First-principles data

[PBEsol on HSE06 bands with spin–orbit coupling] Al2PAs (space group P-4m2, #115), -2% biaxial strain in the (110) plane: μ_h (300 K, directional average) = 231.7 cm²/(V s), mean mobility of holes parallel to the strained plane at 300 K = 246.4 cm²/(V s), out-of-plane hole mobility at 300 K (normal to the strain plane) = 202.1 cm²/(V s)
[r²SCAN+SOC] Hf2Nb2Cu (space group I4/mmm, #139): E_f = -0.06 eV per atom